| compound | system | method | remark | thermochemical threshold Eth(0 K) [eV] |
|---|---|---|---|---|
| the gas-phase dissociative electron attachment e⁻ + Se(SiH3)Cl → SeCl⁻ + SiH3 | - | CCSD(T)//ωB97X-D3(BJ) | not checked against measurements | 0.54 |
| gas-phase DEA reaction BHBr2 + e⁻ → BBr2 + H⁻ | - | r²SCAN-D4//ωB97X-D3(BJ) | not checked against measurements | 3.48 |
| gas-phase dissociative ionization e⁻ + Rh(Me-amd)(cod) → Rh(cod)⁺ + Me-amd + 2 e⁻ | Me-amd: N,N'-dimethylacetamidinato, cod: 1,5-cyclooctadiene | r²SCAN-D4//ωB97X-D3(BJ) | not checked against measurements | 9.72 |
| gas-phase dissociative electron attachment e⁻ + Zr(vinyl)(OMe)3 → Zr(vinyl)(OMe)2 + OCH3⁻ | - | ωB97M-V//ωB97X-D3(BJ) | not checked against measurements | 3.43 |
| dissociative electron capture by SiCl(OH) in the gas phase giving SiCl + OH⁻ | - | ωB97M-V//ωB97X-D3(BJ) | not checked against measurements | 3.67 |
| the gas-phase dissociative electron attachment e⁻ + GeF(NH2) → GeF⁻ + NH2 | - | B2GP-PLYP-D3(BJ)//ωB97X-D3(BJ) | not checked against measurements | 2.95 |
| gas-phase dissociative ionization e⁻ + TaCl2(OEt) → TaCl(OEt)⁺ + Cl + 2 e⁻ | - | r²SCAN-D4//ωB97X-D3(BJ) | not checked against measurements; a ground state's spin is unsure | 11.79 |
| gas-phase dissociative ionization e⁻ + toluene → CH2Ph⁺ + H + 2 e⁻ | - | r²SCAN-D4//ωB97X-D3(BJ) | - | 10.93 |
| the gas-phase dissociative ionization e⁻ + NbOF3 → NbOF2⁺ + F + 2 e⁻ | - | PBE0-D3(BJ)//ωB97X-D3(BJ) | not checked against measurements | 14.93 |
| the gas-phase dissociative electron attachment e⁻ + AlBr3 → AlBr2⁻ + Br | - | B2GP-PLYP-D3(BJ)//ωB97X-D3(BJ) | not checked against measurements | 1.74 |
| F⁻ formation from gaseous IrHF3 by electron-induced ion-pair dissociation, leaving IrHF2⁺ | - | CCSD(T)//ωB97X-D3(BJ) | not checked against measurements | 9.84 |
| gas-phase dissociative electron attachment e⁻ + GaH2(NEt2) → GaH(NEt2) + H⁻ | - | PBE0-D3(BJ)//ωB97X-D3(BJ) | not checked against measurements | 2.74 |